Computed values

orthorhombic Ba2Te2SeS3 (#42) / HSE06 hybrid DFT (remark: doubtful: the cell and its end members may not have kept one structure) / BaTeSe2–BaTeS2 mixing energy (P4mm endmembers as reference) 7.725 meV per atom